Computed values

Task: estimate the HISS result for a regular Ge-Ge bond near the GeO2/Ge(001) interface (model 2) (0.0 Å into the Ge from interface 1, at a site bonded to 3 Ge + 1 O) (remark: one site in one model; shallow levels aren't counted).
Answer: single stable charge state over the full range of EF in the Ge gap 0.00 e

Q: What does HSE06 give for a near-interface C_O defect in a-Al2O3/In2O3(001) (bixbyite) (depth in a-Al2O3 = 0.4 Å, relative to interface 1) (remark: one site in one model; shallow levels aren't counted; the defect moves or rebonds away from this site; includes a wider rearrangement of the stack)?
A: The equilibrium charge state (EF at the VBM of bixbyite-phase In2O3) is 6 e and the thermodynamically stable charge state q at EF = Ec of bixbyite In2O3 is 4 e.

Q: What does PBEsol ΔSCF on r²SCAN+rVV10 geometries give for a surface Cu atom (bonded to 8 Cu, and to Cl and Si of the adsorbate; 0.1 Å above the adsorbate-free surface's top heavy atom; one of 2 alike) beside reacted SiHCl3 (split into Cl2HSi (on Cu) and Cl (on Cu)) on uncovered (100) face of copper (surface concentration Γ = 0.99 nm⁻²) (remark: its lab check passed, but had no case like this; other products may be lower)?
A: The Cu 2p3/2 binding energy (referenced to the Fermi level, calibrated to one measured line) is 932.65 eV and the Cu 2p3/2 CLS relative to the substrate component is -0.16 eV.

Task: estimate the r²SCAN+rVV10 result for a shorted capacitor of wurtzite Zn0.67Mg0.33O (0001) between V-ended VN(111) electrodes (8 cation planes thick, ordered alloy with zigzag chains of the rarer cation, rock-salt VN strained to fit the film, single domain, at the interface that the polarization points toward) (remark: not checked against measurements; an electrode reconstructed; an interface reacted; the film reconstructed here).
Answer: interfacial Zn–V contact density (Zn in the film, V in the electrode) 11.0 per nm², min. contact length (film Zn to electrode V) 3.01 angstrom and average Zn(film)–V(electrode) bond length 3.05 angstrom

Task: estimate the DD-r²SCAN + one-dimensional multiphonon theory with HSE06 coupling result for Al on Si's site next to Si on C's site in 4H-SiC in P63mc (on the quasi-cubic site of C and the quasi-cubic site of Si, net spin 1 μB at charge 0 and 0 μB at charge -1) (remark: the pair isn't bound at some charges; other routes probably dominate; such values missed their lab check badly, and real capture can be far faster).
Answer: electron-capture cross section of the 0 charge state at 300 K, direct multiphonon process 1.8e-23 cm²

Q: What does rev-vdW-DF2 give for the band of the O-H stretch of hydrogen-bonded OH bonded to Si (2 modes per cell) at the reacting site after the step O-H* + MoO2Cl2 → O-MoO2Cl* + HCl on Si(111)–OH at 100% coverage of the Si atop sites (1.2 nm² supercell) (remark: an idealized termination; the product may have lower forms)?
A: The mean internuclear distance r of the bonds taking part in the stretch is 0.983 angstrom.

Q: What does ωB97M-V/SMD//B3LYP-D4 give for the aqueous cleavage of the Si-O bond of SiF3-OHf(OH)3 (a cluster model of a silicate of Hf) by acid hydrolysis with H3O⁺ (3 further explicit waters, etchant at 1 mol/L, associative path) (remark: this method missed its lab check; the metal has fewer neighbors than in many solids, so may react far more easily than its film; the metal may hold too few waters; forms with a further bridge, which can be much lower, were left out)?
A: The effective activation Gibbs energy at 25 °C (maximum rise above the lowest preceding minimum, reactants included) is 45.5 kJ/mol and the log10 k (Eyring, per bond, k in s⁻¹, 25 °C, 1 M etchant) is 4.8.

Q: What does PBEsol on r²SCAN geometries give for the recoil ejection of MgF from the surface of F-modified MgO(100) (O → 2 F, 11.4 per nm²), initially bare (outward normal recoil on the MgF moiety as a whole, bridging ligands shared with neighbours included, surface coordination 4 Mg-F/1 F-Mg, Mg 0.45 Å down from the highest atom, 1.41 nm² surface cell, 0 K) (remark: not checked against measurements)?
A: The frozen-geometry removal energy E_rem of neutral MgF is 10.00 eV.